DFT results

Si0.5Ge0.5(100) with all dimers as OH–Si–Ge–H, alternating in orientation along the row, surface Si atom (bonded to O, Si and Ge, and to C of the adsorbate; 1.4 Å below the adsorbate-free surface's top heavy atom) beside reacted ZnEt2 (split into C2H5Zn (on Ge and O) and C2H5 (on Si)), coverage 0.82 per nm² by r2SCAN+rVV10 (remark: one random arrangement of the alloy; other products may be lower) -> bond length Si-O 1.71 Å, bond length Si-Si 2.36 Å, bond length Si-Ge 2.41 Å, bond length Si-C (to the adsorbate) 1.87 Å